Simulation summary

Formula	Case	Method	Remark	Result
an O vacancy near the interface of nitrided SiO2 on the polar faces of 4H-SiC	4.6 Å into the amorphous SiO2 from interface 1, the Si face, (0001), of 4H-SiC against nitrided SiO2, at a site bonded to 2 Si	HISS	one site in one model; one charge is only metastable; the same calculation in HSE06 missed its lab check	Et − Ev (+1/0), 4H-SiC -0.12 eV; Et − Ev (0/-1), 4H-SiC 4.62 eV
hydroxylated α-cristobalite SiO2(101) (single silanols, 4.9 OH/nm²)	O atom (in C7H9O2Si; bonded to C and Si; accepting an H bond from O) of the adsorbed product of the step O-SiPh(OMe)2* + H2O → O-SiPh(OH)(OMe)* + MeOH (earlier: SiPh(OMe)3 binds at O-H and loses OMe as MeOH), surface coverage 0.61 nm⁻²	PBEsol ΔSCF on r2SCAN+rVV10 geometries	its lab check passed, but had no case like this; the product may have lower forms	O 1s BE (vs. E_vac of the adsorbate-free surface, one-point calibration to experiment) 538.07 eV; binding energy offset of the oxygen 1s photoemission peak from the substrate's own peak 0.13 eV
amorphous HfO2 with 6.7 OH/nm²	reaction EtOH → OEt* + H* (by O-H scission; EtOH = ethanol), 1.19 nm² surface unit cell	HSE06-D3(BJ)//r2SCAN+rVV10	not checked against measurements; one patch of a glass that a learned potential made	reaction energy from the separated reactants to the adsorbed products -0.97 eV
gaseous HfHF2⁺	cation of: difluorohydridohafnium	ωB97M-V//ωB97X-D3(BJ)	-	ground state multiplicity M 1